First-principles data

[GGA-PBE] Mg2ZnO3 in Immm, neutral Zn vacancy, 30-atom cell, from the pure elements: ΔE_f = 4.54 eV
[GGA-PBEsol] GeSi8C3 in P3m1, phosphorus on the carbon site (P_{C}) (site 3 of 3), substituted fraction x = 1/9: cell length a = 3.457 Å, c-axis length = 17.75 Å, average bond length at the dopant site (4 nearest neighbors) = 2.333 Å, relative change in volume per atom = 4.058 %
[PET-OMat-S (machine-learned potential)] SnGeSSe in R3m, (11-20) facet, 8.0 Å slab: surface energy = 0.16 J m-2
[GGA-PBE] AuCu3-type ScIn3 in Pm-3m, (111) surface, 12.9 Å film (remark: doubtful: it includes the strain energy of another functional's geometry): surface energy = 0.48 J m-2